DFT results

[DFT-r2SCAN] Ta3Ni4Si4 in Immm, No. 71: ρλ product along the least favorable axis = 21.0 ×10⁻¹⁶ Ω m²
[DFT-r2SCAN] Mn2CuZn9 in P-1, No. 2: ρλ product along the least favorable axis = 20.4 ×10⁻¹⁶ Ω m²
[DFT-r2SCAN] Sc2Rh3Si5 in Ibam: ρλ product along the least favorable axis = 35.8 ×10⁻¹⁶ Ω m²
[DFT-r2SCAN] CaHf2F11 in Ibam, No. 72: ρλ product along the least favorable axis = 119 ×10⁻¹⁶ Ω m², current spin polarization = -100 %
[DFT-r2SCAN] TiMnCo2Pt2Al2 in P-4m2, No. 115: ρλ product along the least favorable axis = 24.3 ×10⁻¹⁶ Ω m², current spin polarization = 100 %
[DFT-r2SCAN] CoNi6Rh2 in C2/m, No. 12: ρλ product along the least favorable axis = 11.1 ×10⁻¹⁶ Ω m², current spin polarization = 25 %
[DFT-r2SCAN] La2CuAu3Ge4 in P-4m2: ρλ product along the least favorable axis = 31.9 ×10⁻¹⁶ Ω m²
[DFT-r2SCAN] Ni2PdZn8 in Cmmm: ρλ product along the least favorable axis = 10.5 ×10⁻¹⁶ Ω m²
[DFT-r2SCAN] HfRhAu in P4/nmm, No. 129: ρλ product along the least favorable axis = 19.6 ×10⁻¹⁶ Ω m²
[DFT-r2SCAN] Ta2V3Mn in P6_3/mmc, No. 194: ρλ product along the least favorable axis = 19.4 ×10⁻¹⁶ Ω m²
[DFT-r2SCAN] NiCu14Sn in Amm2, No. 38: ρλ product along the least favorable axis = 11.2 ×10⁻¹⁶ Ω m²
[DFT-r2SCAN] RuRh5 in Cmmm: ρλ product along the least favorable axis = 6.52 ×10⁻¹⁶ Ω m²
[DFT-r2SCAN] La2Zn5Al3 in P-4m2, No. 115: ρλ product along the least favorable axis = 19.7 ×10⁻¹⁶ Ω m²
[DFT-r2SCAN] Mg2Co in Fddd, No. 70: ρλ product along the least favorable axis = 21.0 ×10⁻¹⁶ Ω m², current spin polarization = 88 %
[r2SCAN+U+rVV10] Rb2AgCuCl6 in I4/mmm: ρλ product along the least favorable axis = 97.0 ×10⁻¹⁶ Ω m²
[r2SCAN+rVV10] V2CS2 in R-3m, No. 166: ρλ product along the least favorable axis = 116 ×10⁻¹⁶ Ω m²